Computed values

rhombohedral Th8Al15Zn in R-3m, rhombohedral was studied in r2SCAN, where its density of states within about 0.4 eV of the Fermi level equals 0.760 states/eV per atom.
Within HSE06@PBE, the (11-20) surface of Cd2SSe in P3m1 (4.3 Å film) is found to have an ionization energy of 6.66 eV.
V_O⁰ (site 2 of 3) in orthorhombic BST 50/50 in Imm2, orthorhombic (30-atom supercell, elemental reference states) was studied in SevenNet-l3i5+D3(BJ) (machine-learned potential) (remark: doubtful), where its defect formation energy equals 5.37 eV.
The (010) surface of Ga3Sn in Cm (5.2 Å film) was studied in PBE, where its work function equals 4.34 eV.